Computed values

Compound & System & Theory & Remark & Result \\
\hline
second TS in the Si-O bond-breaking reaction of the SiO$_{2}$ model cluster Si(OH)$_{2}$F-OSi(OH)$_{3}$ with HF$_{2}$⁻(aq) & 4 further explicit waters, etchant at 1 mol/L, associative path; at this point: Si-O breaks and H transfer & ωB97M-V/SMD//B3LYP-D4 & the vibrations don't confirm a saddle & WBI of the Si–O bond to the leaving group 0.08; central Si atomic charge (IAO) 2.04 e; charge of the departing O atom in the intrinsic atomic orbital basis -0.92 e \\
intermediate in the aqueous cleavage of the Si-O bond of Si(OH)3-OB(OH)2 (a cluster model of borosilicate glass) by H2F3⁻ & 3 further explicit waters, etchant at 1 mol/L, associative path; at this point: adduct & ωB97M-V/SMD//B3LYP-D4 & - & WBI of the Si–O bond to the leaving group 0.53; central Si atomic charge (IAO) 1.92 e; charge of the departing O atom in the intrinsic atomic orbital basis -0.88 e; Wiberg bond order of the new Si–F bond 0.48 \\
the first transition state in the aqueous cleavage of the Si-O bond of Si(OH)F2-OSiH3 (a cluster model of SiO2) by HF & 6 further explicit waters, etchant at 1 mol/L, associative path; at this point: Si-F forms & ωB97M-V/SMD//B3LYP-D4 & - & WBI of the Si–O bond to the leaving group 0.76; central Si atomic charge (IAO) 2.03 e; charge of the departing O atom in the intrinsic atomic orbital basis -1.01 e; WBI of the forming Si–F bond 0.16 \\
SiF$_{3}$-OSi(OH)$_{3}$ cluster model of SiO$_{2}$ at the first transition state of silicon–oxygen bond scission by OH⁻ in water & 2 further explicit waters, etchant at 1 mol/L, associative path; at this point: Si-O forms and H transfer & ωB97M-V/SMD//B3LYP-D4 & - & WBI of the Si–O bond to the leaving group 0.81; central Si atomic charge (IAO) 2.08 e; charge of the departing O atom in the intrinsic atomic orbital basis -1.03 e; WBI of the forming Si–O bond 0.17 \\
fourth transition state in the aqueous cleavage of the Si-O bond of SiF-O at a corner of the prism Si6O9, on the edge between its two triangles, whose other corners bear H (a cluster model of SiO2) by acid hydrolysis with H3O⁺ & 3 further explicit waters, etchant at 1 mol/L, associative path; at this point: Si-O breaks & ωB97M-V/SMD//B3LYP-D4 & a structure keeps a stray imaginary mode & WBI of the Si–O bond to the leaving group 0.17; central Si atomic charge (IAO) 1.91 e; charge of the departing O atom in the intrinsic atomic orbital basis -0.86 e \\
the intermediate in the aqueous cleavage of the Si-O bond of Si(CH3)(OH)2-OSiH3 (a cluster model of a low-k organosilicate) by F⁻ & 6 further explicit waters, etchant at 1 mol/L, associative path; at this point: adduct & ωB97M-V/SMD//B3LYP-D4 & - & WBI of the Si–O bond to the leaving group 0.50; central Si atomic charge (IAO) 1.80 e; charge of the departing O atom in the intrinsic atomic orbital basis -1.03 e; Wiberg bond order of the new Si–F bond 0.43 \\
third transition state in the aqueous cleavage of the Si-O bond of Si(OH)2-O in the ring Si(OH)2O(SiH2O)3 (a cluster model of SiO2) by H3PO4 with H3O⁺ & 3 further explicit waters, etchant at 1 mol/L, its parts already together, associative path; at this point: Si-O breaks and 2 H transfers & ωB97M-V/SMD//B3LYP-D4 & - & WBI of the Si–O bond to the leaving group 0.42; central Si atomic charge (IAO) 1.87 e; charge of the departing O atom in the intrinsic atomic orbital basis -0.91 e \\
first intermediate in the aqueous cleavage of the Si-O bond of Si(OH)3-OH by HF & 4 further explicit waters, etchant at 1 mol/L, associative path; at this point: adduct & ωB97M-V/SMD//B3LYP-D4 & - & WBI of the Si–O bond to the leaving group 0.52; central Si atomic charge (IAO) 1.92 e; charge of the departing O atom in the intrinsic atomic orbital basis -0.85 e; Wiberg bond order of the new Si–F bond 0.48 \\
the first intermediate in the aqueous cleavage of the Si-O bond of SiF3-OSiF3 (a cluster model of SiO2) by water (helped by H3PO4) & 3 further explicit waters, etchant at 1 mol/L, associative path; at this point: adduct & ωB97M-V/SMD//B3LYP-D4 & - & WBI of the Si–O bond to the leaving group 0.63; central Si atomic charge (IAO) 2.06 e; charge of the departing O atom in the intrinsic atomic orbital basis -1.03 e \\
the second transition state in the aqueous cleavage of the Si-O bond of SiF3-OSiH3 (a cluster model of SiO2) by acid hydrolysis with H3O⁺ & no further explicit waters, etchant at 1 mol/L, associative path; at this point: Si-O breaks and H transfer & ωB97M-V/SMD//B3LYP-D4 & - & WBI of the Si–O bond to the leaving group 0.10; central Si atomic charge (IAO) 2.18 e; charge of the departing O atom in the intrinsic atomic orbital basis -0.87 e \\
second intermediate in the aqueous cleavage of the Si-O bond of SiF3-OAl(OH)3⁻ (a cluster model of a silicate of Al) by HF with H3O⁺ & 3 further explicit waters, etchant at 1 mol/L, its parts already together, associative path; at this point: adduct & ωB97M-V/SMD//B3LYP-D4 & - & WBI of the Si–O bond to the leaving group 0.60; central Si atomic charge (IAO) 2.07 e; charge of the departing O atom in the intrinsic atomic orbital basis -0.89 e \\
first transition state of Si-O bond breaking in the aqueous etching of SiO$_{2}$ by H$_{3}$PO$_{4}$ (modeled with the Si(OH)$_{3}$-OSiH$_{3}$ cluster) & 4 further explicit waters, etchant at 1 mol/L, associative path; at this point: Si-O forms and H transfer & ωB97M-V/SMD//B3LYP-D4 & - & WBI of the Si–O bond to the leaving group 0.66; central Si atomic charge (IAO) 1.90 e; charge of the departing O atom in the intrinsic atomic orbital basis -1.03 e; WBI of the forming Si–O bond 0.22 \\
third transition state in the aqueous cleavage of the Si-O bond of Si(OH)3-OAl(OH)3⁻ (a cluster model of a silicate of Al) by F⁻ & 3 further explicit waters, etchant at 1 mol/L, associative path; at this point: Si-O breaks & ωB97M-V/SMD//B3LYP-D4 & continuum solvation is poor at so high a charge & WBI of the Si–O bond to the leaving group 0.23; central Si atomic charge (IAO) 1.92 e; charge of the departing O atom in the intrinsic atomic orbital basis -0.87 e \\
intermediate in the aqueous cleavage of the Si-O bond of Si(OH)2-O in the ring Si(OH)2O(SiH2O) (a cluster model of strained SiO2) by two HF & 3 further explicit waters, etchant at 1 mol/L, its parts already together, associative path; at this point: adduct & ωB97M-V/SMD//B3LYP-D4 & - & WBI of the Si–O bond to the leaving group 0.43; central Si atomic charge (IAO) 1.94 e; charge of the departing O atom in the intrinsic atomic orbital basis -0.99 e; Wiberg bond order of the new Si–F bond 0.54 \\